Simulation summary

C18H28Cl4N4O10S2Zn in P-1
functional: r²SCAN+rVV10
second-order elastic constant C24: -5.6 GPa
second-order elastic constant C25: -2.8 GPa
second-order elastic constant C26: -0.9 GPa
second-order elastic constant C34: -2.2 GPa
second-order elastic constant C35: -3.7 GPa
second-order elastic constant C36: 3.5 GPa

Nb5Ni in Cmmm
functional: DFT (r2SCAN)
second-order elastic constant C44: 45.0 GPa
second-order elastic constant C55: 36.5 GPa
second-order elastic constant C66: 71.8 GPa

La2Pd3Ga2 in Cmcm
functional: DFT (r2SCAN)
second-order elastic constant C11: 137 GPa
second-order elastic constant C12: 69.2 GPa
second-order elastic constant C13: 83.6 GPa
second-order elastic constant C22: 133 GPa
second-order elastic constant C23: 73.4 GPa
second-order elastic constant C33: 114 GPa

NiGeO3 in Pmma
functional: r²SCAN+U
second-order elastic constant C44: 68.7 GPa
second-order elastic constant C55: 11.2 GPa
second-order elastic constant C66: 48.8 GPa

AgCuSe in C2/m
functional: DFT (r2SCAN)
second-order elastic constant C11: 47.9 GPa
second-order elastic constant C12: 29.5 GPa
second-order elastic constant C13: 10.6 GPa
second-order elastic constant C22: 88.8 GPa
second-order elastic constant C23: 45.8 GPa
second-order elastic constant C33: 44.9 GPa

Sr3FeN3 in Cmcm
functional: DFT (r2SCAN)
second-order elastic constant C44: 40.0 GPa
second-order elastic constant C55: 23.4 GPa
second-order elastic constant C66: 23.4 GPa

Ag2MgFeF7 weberite
functional: r²SCAN+U
second-order elastic constant C11: 142 GPa
second-order elastic constant C12: 68.3 GPa
second-order elastic constant C13: 54.4 GPa
second-order elastic constant C22: 118 GPa
second-order elastic constant C23: 60.7 GPa
second-order elastic constant C33: 98.7 GPa

Fe10O11 in P-1
functional: r²SCAN+U
second-order elastic constant C45: 4.1 GPa
second-order elastic constant C46: 2.6 GPa
second-order elastic constant C56: -6.0 GPa

YSnF7 in P21/c
functional: DFT (r2SCAN)
second-order elastic constant C44: 63.2 GPa
second-order elastic constant C55: 50.3 GPa
second-order elastic constant C66: 41.9 GPa
second-order elastic constant C15: 20.5 GPa
second-order elastic constant C25: -19.4 GPa
second-order elastic constant C35: -0.5 GPa

Sr8GaAl2 in C2/m
functional: DFT (r2SCAN)
second-order elastic constant C44: 18.7 GPa
second-order elastic constant C55: 9.5 GPa
second-order elastic constant C66: 18.4 GPa
second-order elastic constant C15: -4.6 GPa
second-order elastic constant C25: 0.6 GPa
second-order elastic constant C35: -0.5 GPa

Y3Si5 in Fdd2
functional: DFT (r2SCAN)
second-order elastic constant C11: 184 GPa
second-order elastic constant C12: 32.2 GPa
second-order elastic constant C13: 44.2 GPa
second-order elastic constant C22: 183 GPa
second-order elastic constant C23: 48.9 GPa
second-order elastic constant C33: 170 GPa

MnZrTe3 in P21/m
functional: r²SCAN+rVV10
second-order elastic constant C44: 37.1 GPa
second-order elastic constant C55: 17.0 GPa
second-order elastic constant C66: 34.6 GPa
second-order elastic constant C15: -6.9 GPa
second-order elastic constant C25: -6.5 GPa
second-order elastic constant C35: -22.2 GPa

Ag2PbP2O7 in P-1
functional: DFT (r2SCAN)
second-order elastic constant C44: 8.2 GPa
second-order elastic constant C55: 11.1 GPa
second-order elastic constant C66: 16.5 GPa
second-order elastic constant C14: 9.4 GPa
second-order elastic constant C15: 1.8 GPa
second-order elastic constant C16: -3.1 GPa

La2Cu3Si in Fmmm
functional: DFT (r2SCAN)
second-order elastic constant C11: 85.3 GPa
second-order elastic constant C12: 60.5 GPa
second-order elastic constant C13: 67.0 GPa
second-order elastic constant C22: 124 GPa
second-order elastic constant C23: 64.5 GPa
second-order elastic constant C33: 122 GPa

Zr4N3 in C2/m
functional: DFT (r2SCAN)
second-order elastic constant C11: 377 GPa
second-order elastic constant C12: 92.4 GPa
second-order elastic constant C13: 159 GPa
second-order elastic constant C22: 415 GPa
second-order elastic constant C23: 128 GPa
second-order elastic constant C33: 349 GPa

InTaO4 in C2/m
functional: DFT (r2SCAN)
second-order elastic constant C44: 26.8 GPa
second-order elastic constant C55: 33.3 GPa
second-order elastic constant C66: 46.4 GPa
second-order elastic constant C15: -1.7 GPa
second-order elastic constant C25: -1.8 GPa
second-order elastic constant C35: 10.5 GPa